[r2SCAN + harmonic transition-state theory] molybdenum hemicarbide (Pbcn, orthorhombic), migration of the H interstitial, without tunneling correction, no direction given (remark: not checked against measurements): deuterium-to-hydrogen diffusivity ratio at 100 °C = 1.45, deuterium-to-hydrogen diffusivity ratio at 400 °C = 0.95, deuterium-to-hydrogen diffusivity ratio at 800 °C = 0.81
[r2SCAN + harmonic transition-state theory] zirconium disilicide (Cmcm, orthorhombic), migration of the H interstitial, without tunneling correction, no direction given (remark: not checked against measurements; most of the impurity would be trapped at vacancies, so a measured diffusivity would be lower): deuterium-to-hydrogen diffusivity ratio at 100 °C = 0.56, deuterium-to-hydrogen diffusivity ratio at 400 °C = 0.65, deuterium-to-hydrogen diffusivity ratio at 800 °C = 0.68
[r2SCAN + harmonic transition-state theory] scandium trialuminide (Pm-3m, cubic), migration of the H interstitial, tunneling neglected (remark: not checked against measurements): deuterium-to-hydrogen diffusivity ratio at 100 °C = 0.79, deuterium-to-hydrogen diffusivity ratio at 400 °C = 0.75, deuterium-to-hydrogen diffusivity ratio at 800 °C = 0.72
[r2SCAN + harmonic transition-state theory] Al (Fm-3m), H migration by the interstitial mechanism, no tunneling (remark: this method missed its lab check on activation energies): deuterium-to-hydrogen diffusivity ratio at 100 °C = 0.72, deuterium-to-hydrogen diffusivity ratio at 400 °C = 0.74, deuterium-to-hydrogen diffusivity ratio at 800 °C = 0.73
[r2SCAN + harmonic transition-state theory] hafnium metal (P63/mmc, hexagonal), migration of the H interstitial, without tunneling correction, no direction given (remark: this method missed its lab check on activation energies): deuterium-to-hydrogen diffusivity ratio at 100 °C = 0.80, deuterium-to-hydrogen diffusivity ratio at 400 °C = 0.79, deuterium-to-hydrogen diffusivity ratio at 800 °C = 0.75
[r2SCAN + harmonic transition-state theory] niobium(III) nitride (P-6m2, hexagonal), migration of the H interstitial, without tunneling correction, no direction given (remark: not checked against measurements): deuterium-to-hydrogen diffusivity ratio at 100 °C = 0.44, deuterium-to-hydrogen diffusivity ratio at 400 °C = 0.59, deuterium-to-hydrogen diffusivity ratio at 800 °C = 0.65
[r2SCAN + harmonic transition-state theory] tantalum heminitride (P-31m, trigonal), migration of the H interstitial, without tunneling correction, no direction given (remark: not checked against measurements; reaching this path from the most stable site may cost more): deuterium-to-hydrogen diffusivity ratio at 100 °C = 1.64, deuterium-to-hydrogen diffusivity ratio at 400 °C = 1.01, deuterium-to-hydrogen diffusivity ratio at 800 °C = 0.83
[r2SCAN + harmonic transition-state theory] trimolybdenum silicide (Pm-3n, cubic), migration of the H interstitial, tunneling neglected (remark: not checked against measurements): deuterium-to-hydrogen diffusivity ratio at 100 °C = 0.55, deuterium-to-hydrogen diffusivity ratio at 400 °C = 0.69, deuterium-to-hydrogen diffusivity ratio at 800 °C = 0.71